transition-state theory on RPBE with r2SCAN+rVV10's prefactor gives a single Cu adatom at an Al-substituted close-packed step of Cu(100), with every second edge atom replaced by Al (remark: the same calculation in r2SCAN+rVV10 missed its lab check on barriers; the added element's arrangement is assumed) an intralayer hop rate per path on the terrace, 25 °C of 8400 s⁻¹, an intralayer hop rate per path on the terrace, 100 °C of 460000 s⁻¹, an intralayer hop rate per path on the terrace, 250 °C of 4.3e+07 s⁻¹ and an intralayer hop rate per path on the terrace, 400 °C of 5.4e+08 s⁻¹.

transition-state theory on PBEsol gives a single Ir atom adsorbed at an A-type, square-microfaceted step of Ru(0001) (remark: the same calculation in r2SCAN+rVV10 missed its lab check on barriers) an intralayer hop rate per path on the terrace, 25 °C of 20 s⁻¹, an intralayer hop rate per path on the terrace, 100 °C of 3500 s⁻¹, an intralayer hop rate per path on the terrace, 250 °C of 1.2e+06 s⁻¹ and an intralayer hop rate per path on the terrace, 400 °C of 3.2e+07 s⁻¹.

transition-state theory on RPBE with PBEsol's prefactor gives an isolated Rh adatom at an Ge-alloyed A-type step edge on Rh(111) (Ge in alternate edge sites) (remark: the same calculation in r2SCAN+rVV10 missed its lab check on barriers; the adatom is metastable, as it's lower once it enters or rearranges the surface; the added element's arrangement is assumed; only a scale, as the barrier is under 3 kT) an intralayer hop rate per path on the terrace, 400 °C of 1.7e+11 s⁻¹.

transition-state theory on r2SCAN+rVV10 with RPBE's prefactor predicts that a single Cu adatom at a triangular-microfacet step edge (B step) on the (0001) face of Co (remark: this method missed its lab check on barriers; only a scale, as the barrier is under 3 kT) has an intralayer hop rate per path on the terrace, 25 °C of 2e+11 s⁻¹, an intralayer hop rate per path on the terrace, 100 °C of 3.1e+11 s⁻¹, an intralayer hop rate per path on the terrace, 250 °C of 4.9e+11 s⁻¹ and an intralayer hop rate per path on the terrace, 400 °C of 6.4e+11 s⁻¹.